DFT results

Calculations on Fe₁₁Ga₁₃O₃₂ [P1̄, no. 2] with r2SCAN+U yield an opposite-spin valence band edge below the VBM of 0.06 eV and an opposite-spin CBM relative to the overall CBM of 0.01 eV.

With r2SCAN+U+rVV10, we obtain for CsSrCrCl₆ [P312, no. 149] an opposite-spin valence band edge below the VBM of 0.19 eV and an opposite-spin CBM relative to the overall CBM of 1.35 eV.